DFT results

compound  case  functional  remark  result
the reaction Si2H6* + Cl* → SiH3SiH2* + HCl* on Mo(110) precovered with 8.9 Cl per nm²  1.12 nm² cell  optB88-vdW//rev-vdW-DF2  the same calculation in rev-vdW-DF2 missed its lab check on clean surfaces' barriers; an adsorbed state may be short-lived; the layer rearranges into a higher form than its reference, and a lower one may exist; only an estimate, as no saddle converged  E_a relative to separately adsorbed reactants 1.81 eV; reverse barrier referenced to the products adsorbed separately 1.12 eV
the reaction C6H6* + O* → cyclo[CCHCHCHCHCH]* + OH* on Ru(10-11)  -  optB88-vdW//rev-vdW-DF2  the same calculation in rev-vdW-DF2 missed its lab check  E_a relative to separately adsorbed reactants 1.55 eV
RhCl(CO)2* + O* -> RhCl(CO)* + CO2* on Rh (111)  -  rev-vdW-DF2  this method missed its lab check; the saddle is only one stage's, and another may be higher; a lower path, on which other bonds change too, may exist; DFT didn't follow the whole path  E_a relative to separately adsorbed reactants 1.65 eV